DFT results

r2SCAN+rVV10 predicts that the reaction B-O + H2O → B-OH + H-O of one molecule with one B-O bond in borophosphosilicate glass with three B and two P to 14 Si (modelled as Si28B6P4O75) (at one 1.35 Å bond picked as typical, with the attacked B bonded to 3 O, and the leaving O to 1 B and 1 Si at an angle of 142° to the bond, before the molecule comes) (remark: the glass is a bond-switching model) has a Bader charge on the attacked B atom of 2.43 e and a net Bader charge on the departing O of -1.62 e.